crystal; symmetry; case; theory; remark; principal ¹³⁹La hyperfine coupling of smallest magnitude [MHz]; middle eigenvalue of the ¹³⁹La hyperfine interaction tensor (ordered by absolute value) [MHz]; ¹³⁹La A-tensor principal component (largest in magnitude) [MHz]
A-type La2O3; -; substitutional chromium impurity at the lanthanum site (Cr_La), charge -2, spin 5/2, about C1 symmetry, nucleus: La with 7 O at 2.39 to 2.76 Å, 5.4 Å from the atom with the most spin; hybrid DFT (HSE06); "hardly checked against measurements for such a metal; this charge is never the stable one; the ground state is unsure; the isotropic part lacks core polarization"; 2.15; 2.20; 2.97
alpha-Al2O3; R-3c; lanthanum–lanthanum complex (La_Al–La_Al), charge -1, spin 1/2, about C1 symmetry, nucleus: La with 9 O at 2.17 to 3.02 Å, part of the defect, 3.29 Å from the atom with the most spin; hybrid DFT (HSE06); "hardly checked against measurements for such a metal; the orbital term is left out, and may be large; the isotropic part lacks core polarization"; 184; 199; 291
baddeleyite (ZrO2); -; lanthanum–titanium complex (La_Zr–Ti_Zr), charge 0, spin 1/2, about C1 symmetry, nucleus: La with 7 O at 2.24 to 2.50 Å, part of the defect, 4.49 Å from the atom with the most spin; hybrid DFT (HSE06); "a lower, rearranged state exists; the isotropic part lacks core polarization"; 38.7; 39.1; 80.6